Simulation summary

CoPtNi2Si4 (Pm), ε = +2% along [001], all other strain components zero | PBEsol | mean density of states in a window of roughly ±0.2 eV centred on E_F 0.283 states/eV per atom | total energy per atom referenced to zero strain 4.273 meV/atom | stress along the uniaxial loading direction (positive for tension) 5.533 GPa